Calculated properties

Task: estimate the r²SCAN+rVV10 result for CuHgO2 in P21/c.
Answer: mean atomic volume 13 Å3/atom

Task: estimate the r2SCAN result for LiBa3Ni2N3 in Cccm.
Answer: D_calc 5.48 g cm⁻³, decomposition energy ΔEd (compound minus competing phases) 69 meV/atom, atomization energy per atom 4.00 eV/atom and density of states at the Fermi energy 0.22 per eV per atom

Task: estimate the r2SCAN result for a (311) slab of spinel magnesium scandium selenide.
Answer: surface formation energy 0.7 J m⁻²

Task: estimate the r2SCAN result for BaSiAs2S6 in P21 (nonmagnetic calculation).
Answer: mean atomic volume 28 Å3/atom

Task: estimate the r2SCAN result for PrCd3O5 in R-3m (remark: 4f moments left out; the magnetic order is undecided).
Answer: maximum magnetic moment on an individual atom 0.34 Bohr magnetons, volume magnetization μ0M 0.08 T, modulus of the electron spin polarization P(EF) 100 % and energy of the lowest non-ferromagnetic order relative to the ferromagnetic state 0.0 meV per magnetic atom

Task: estimate the r²SCAN+U+rVV10 result for CuCoO(AsO4) in P-1.
Answer: net spin moment 0.2 μ_B/atom

Q: What does r²SCAN, harmonic give for Ti6MnGe in F4132?
A: The lowest optical phonon frequency ω_opt(Γ) in r2SCAN (< 0 if imaginary) is 115 cm^-1, the largest vibrational wavenumber at the Brillouin-zone centre (r2SCAN, LO shift omitted) is 277 cm^-1, the lowest cell-doubling phonon frequency (r2SCAN, negative if imaginary) is 76 cm^-1, the r2SCAN imaginary soft-mode frequency (most negative value, 0 if none) is 0 cm^-1, the maximum phonon frequency (r2SCAN) is 280 cm^-1 and the average phonon frequency (r2SCAN) is 178 cm^-1.

Task: estimate the r²SCAN+rVV10 result for ZrF4 (zirconium tetrafluoride) in Cmcm (nonmagnetic calculation).
Answer: computed E_gap 5.7 eV

Q: What does the learned potential PET-MAD, at its own relaxed structure and not DFT's give for InNbO3 in Pca21?
A: The volume V after geometry optimisation with a machine-learned force field is 15.01 Å3/atom, the formation energy ΔEf with structures relaxed and evaluated by a machine-learned interatomic potential is -2.330 eV/atom and the energy relative to competing phases from a machine-learning potential at its own optimized geometries is 22 meV/atom.

Q: What does r2SCAN give for Mn3MoN4 in I-42m?
A: The mean atomic volume is 12 Å3/atom.

Task: estimate the r2SCAN result for Sr2Al2SiO7 in P21.
Answer: D_calc 3.79 g cm⁻³, decomposition energy ΔEd (compound minus competing phases) -22 meV/atom and atomization energy per atom 6.27 eV/atom

Task: estimate the r2SCAN result for Hf2FeAl3 in Pmna.
Answer: maximum magnetic moment on an individual atom 2.34 Bohr magnetons, volume magnetization μ0M 0.00 T, modulus of the electron spin polarization P(EF) 0.00 % and energy of the lowest non-ferromagnetic order relative to the ferromagnetic state -109 meV per magnetic atom

Task: estimate the HSE06 result for PbYbSnTe3 in P3m1.
Answer: computed E_gap 1.1 eV

Q: What does HSEsol give for BaMg2P2 in Pnma?
A: The net spin moment is 0.0 μ_B/atom.

Task: estimate the r²SCAN+rVV10 result for Mn2VS4 in P4122 (remark: the magnetic order is undecided).
Answer: maximum magnetic moment on an individual atom 4.06 Bohr magnetons, volume magnetization μ0M 0.54 T, modulus of the electron spin polarization P(EF) 100 % and energy of the lowest non-ferromagnetic order relative to the ferromagnetic state -4 meV per magnetic atom

Task: estimate the r2SCAN result for a (110) slab of L21 Co2FeAl.
Answer: surface formation energy 2.5 J m⁻²

Q: What does r²SCAN+U give for CoRh3O6 in Pna21?
A: The D_calc is 7.15 g cm⁻³ and the decomposition energy ΔEd (compound minus competing phases) is 101 meV/atom.

Task: estimate the r²SCAN+rVV10 result for Ag5SbPON in P-1.
Answer: ΔHf -0.4 eV/atom

Task: estimate the HSE06+D3 result for YSbSe4 in Pc.
Answer: computed E_gap 0.9 eV

Q: What does r2SCAN give for Al3TiO5N in P1?
A: The net spin moment is 0.0 μ_B/atom.

Task: estimate the r2SCAN result for Na2MnN2 in Ibam.
Answer: net spin moment 0.0 μ_B/atom

Q: What does r2SCAN give for CuFe5N4 in Cmc21?
A: The maximum magnetic moment on an individual atom is 3.12 Bohr magnetons, the volume magnetization μ0M is 0.00 T and the modulus of the electron spin polarization P(EF) is 0.00 %.

Task: estimate the r²SCAN+rVV10 result for a (001) slab of Ba2Bi in I4/mmm.
Answer: surface formation energy 0.4 J m⁻²

Q: What does SCAN give for orthorhombic perovskite calcium manganite?
A: The D_calc is 4.67 g cm⁻³.